DFT results

According to DFT (PBEsol), monoclinic aluminum tantalum oxide AlTaO₄ (P2/c, no. 13) has a shortest interatomic distance involving Al of 1.894 Å.